First-principles data

Within DFT (PBEsol), CsSn2AsBr2 in P-6m2 is found to have a lowest q = 0 optical phonon frequency ν_opt (minus sign if imaginary) of 39.57 cm-1. NiCuAl2 in P4/mmm (ε_[001] = +3%, uniaxial) was studied in DFT (PBEsol), where its lowest q = 0 optical phonon frequency ν_opt (minus sign if imaginary) equals 147.0 cm-1. Within DFT (PBE), ordered Ge0.75Si0.25 in P-6m2 (ε_[0001] = +1%, uniaxial) is found to have a lowest q = 0 optical phonon frequency ν_opt (minus sign if imaginary) of 50.58 cm-1. Within EAM (force field), CoNiCu in P3m1 is found to have a lowest q = 0 optical phonon frequency ν_opt (minus sign if imaginary) of 108.2 cm-1. Nb2Se5 in C2/m was studied in SevenNet-l3i5 (machine-learned potential), where its lowest q = 0 optical phonon frequency ν_opt (minus sign if imaginary) equals -49.27 cm-1. gallium phosphide in R-3m (+1.5% equibiaxial strain in (0001)) was studied in DFT (PBEsol), where its lowest q = 0 optical phonon frequency ν_opt (minus sign if imaginary) equals 68.26 cm-1. Within PET-MAD-S 1.6 (machine-learned potential), a sheet of PbSnO2 (+4% biaxial strain in its plane) is found to have a lowest q = 0 optical phonon frequency ν_opt (minus sign if imaginary) of 88.77 cm-1. rock-salt tin monophosphide in Fm-3m (uniaxial [001] strain of -4.5%, laterally clamped) was studied in DFT (PBEsol), where its lowest q = 0 optical phonon frequency ν_opt (minus sign if imaginary) equals 102.6 cm-1. An atomically thin sheet of WSSe (-1.6% in-plane biaxial strain) was studied in Stillinger-Weber (force field), where its lowest q = 0 optical phonon frequency ν_opt (minus sign if imaginary) equals 201.9 cm-1. Within DFT (PBE), SiGe in P1 is found to have a lowest q = 0 optical phonon frequency ν_opt (minus sign if imaginary) of 84.63 cm-1. ordered Mg0.25Zn0.75O in I-42m (+1.5% equibiaxial strain in (100)) was studied in rigid-ion Morse (force field), where its lowest q = 0 optical phonon frequency ν_opt (minus sign if imaginary) equals 164.1 cm-1. Within PET-OMat-S (machine-learned potential), GaY4N5 in R3m is found to have a lowest q = 0 optical phonon frequency ν_opt (minus sign if imaginary) of 42.14 cm-1. Within PET-OMat-S (machine-learned potential), PdSi2 in P6_3/mmc is found to have a lowest q = 0 optical phonon frequency ν_opt (minus sign if imaginary) of -122.9 cm-1. CoPt2Si6 in P-3m1 was studied in SevenNet-l3i5 (machine-learned potential), where its lowest q = 0 optical phonon frequency ν_opt (minus sign if imaginary) equals 39.18 cm-1. Mg2ZnO3 in I4/mmm (+0.75% equibiaxial strain in (001)) was studied in DFT (PBEsol), where its lowest q = 0 optical phonon frequency ν_opt (minus sign if imaginary) equals 156.8 cm-1, its relative permittivity ε_r (electronic contribution, averaged over directions) equals 3.857, its isotropically averaged refractive index n(λ → ∞) equals 1.964 and its birefringence n_∥ − n_⊥ relative to the optic axis equals -0.036. ordered Mg0.5Zn0.5Se in P3m1 was studied in DFT (PBEsol), where its lowest q = 0 optical phonon frequency ν_opt (minus sign if imaginary) equals 50.10 cm-1, its relative permittivity ε_r (electronic contribution, averaged over directions) equals 5.978 and its isotropically averaged refractive index n(λ → ∞) equals 2.445. ZrSe2 in P-3m1 was studied in PBE+D3(BJ), where its lowest q = 0 optical phonon frequency ν_opt (minus sign if imaginary) equals 108.4 cm-1. Ce2CuS4 in I4/mmm was studied in SevenNet-0 (machine-learned potential), where its lowest q = 0 optical phonon frequency ν_opt (minus sign if imaginary) equals -86.37 cm-1. La2Ag4TlCd in P4/mmm was studied in r2SCAN meta-GGA, where its lowest q = 0 optical phonon frequency ν_opt (minus sign if imaginary) equals -34.16 cm-1. tetragonal cesium superoxide (+2% equibiaxial strain in (001)) was studied in DFT (PBEsol), where its lowest q = 0 optical phonon frequency ν_opt (minus sign if imaginary) equals 108.7 cm-1. ScIn2BN4 in Pm was studied in PET-MAD-S 1.6 (machine-learned potential), where its lowest q = 0 optical phonon frequency ν_opt (minus sign if imaginary) equals -547.9 cm-1. Within PW91, an atomically thin sheet of MoSSe is found to have a lowest q = 0 optical phonon frequency ν_opt (minus sign if imaginary) of 137.4 cm-1. Zn2STe in P-4m2 (-2.25% biaxial strain in the (110) plane) was studied in DFT (PBE), where its lowest q = 0 optical phonon frequency ν_opt (minus sign if imaginary) equals 66.79 cm-1. Within r2SCAN meta-GGA, MoN in P63/mmc is found to have a lowest q = 0 optical phonon frequency ν_opt (minus sign if imaginary) of 113.7 cm-1. Within rev-vdW-DF2, lead sulfide in P6_3mc is found to have a lowest q = 0 optical phonon frequency ν_opt (minus sign if imaginary) of 33.57 cm-1. Within MACE-MPA-0 (machine-learned potential), LiCdGa2 in P2/m is found to have a lowest q = 0 optical phonon frequency ν_opt (minus sign if imaginary) of 39.26 cm-1. Within PBE+D3(BJ), Li2InSb in P4/mmm is found to have a lowest q = 0 optical phonon frequency ν_opt (minus sign if imaginary) of 71.72 cm-1. Within PET-OMAD-S (machine-learned potential), AuCu5Sn4Bi2 in Cm is found to have a lowest q = 0 optical phonon frequency ν_opt (minus sign if imaginary) of 35.73 cm-1. Within SevenNet-l3i5 (machine-learned potential), PdNi3Si4 in Pmc2_1 is found to have a lowest q = 0 optical phonon frequency ν_opt (minus sign if imaginary) of 69.29 cm-1. ZrWSiN in R3m was studied in DFT-LDA, where its lowest q = 0 optical phonon frequency ν_opt (minus sign if imaginary) equals 142.6 cm-1. Within PET-OMat-S (machine-learned potential), LiAuPbAl in F-43m is found to have a lowest q = 0 optical phonon frequency ν_opt (minus sign if imaginary) of 46.60 cm-1. MoSeTe in R3m (+2.4% biaxial strain in the (0001) plane) was studied in PBE+D3(BJ), where its lowest q = 0 optical phonon frequency ν_opt (minus sign if imaginary) equals 137.4 cm-1.